DFT results

crystal; symmetry; case; theory; maximum S²σ/τ at 300 K [×10¹⁰ W/(m K² s)]; maximum S²σ/τ at 600 K [×10¹⁰ W/(m K² s)]; maximum S²σ/τ at 900 K [×10¹⁰ W/(m K² s)]
Y2TeO6; P2_12_12_1, orthorhombic; n-type carriers; r²SCAN with spin–orbit coupling; 3.0; 7.7; 11
Na3TlO2; Pnma, orthorhombic; holes in the valence band; HSE06 with spin–orbit coupling; 11; 22; 28
BaMgF4; Cmcm, orthorhombic; n-type carriers; r²SCAN with spin–orbit coupling; 3.0; 8.2; 15
NiAs-type BaO; P63/mmc; holes; HSE06 with spin–orbit coupling; 40; 91; 120